Calculated properties

r²SCAN+rVV10 run on a shorted capacitor of wurtzite ZnO (0001) between N-ended HfN(111) electrodes, 8 cation planes thick, rock-salt HfN strained to fit the film, abrupt single-domain model (remark: not checked against measurements) finished: mean out-of-plane polar cation-anion offset in the bulk = 0.63 Å
r²SCAN+rVV10 run on a shorted capacitor of wurtzite Al0.67Sc0.33N (0001) between Pt(111) electrodes, 8 cation planes thick, ordered alloy with zigzag chains of the rarer cation, fcc Pt strained to fit the film, abrupt single-domain model, with W in place of the metal of the electrode's first plane at its top interface, polarized toward the top interface (remark: not checked against measurements) finished: mean out-of-plane polar cation-anion offset in the bulk = 0.50 Å
r²SCAN+rVV10 run on a shorted capacitor of polar (Pca21) Hf0.5Zr0.5O2 (001) between O-ended IrO2(100) electrodes, 8 cation planes thick, ordered alloy, rutile IrO2 strained to fit the film, abrupt single-domain model, polarization counted from cubic fluorite, with 1/2 N added for each outermost cation at its top interface, polarized away from the top interface (remark: not checked against measurements) finished: mean out-of-plane polar cation-anion offset in the bulk = 0.29 Å
r²SCAN+rVV10 run on w-GaN(0001) capacitor with IrO2-terminated SrIrO3(001) electrodes under short-circuit boundary conditions, 8 cation planes, cubic perovskite SrIrO3 electrodes strained to the film, single domain (remark: not checked against measurements) finished: mean out-of-plane polar cation-anion offset in the bulk = 0.64 Å
r²SCAN+rVV10 run on wurtzite Zn0.67Mg0.33O(0001) film sandwiched between Hf-terminated HfN(111) electrodes under short-circuit conditions, 8 cation layers thick, ordered alloy with zigzag minority-cation chains, rock-salt HfN strained to match the film, single domain (remark: not checked against measurements) finished: mean out-of-plane polar cation-anion offset in the bulk = 0.61 Å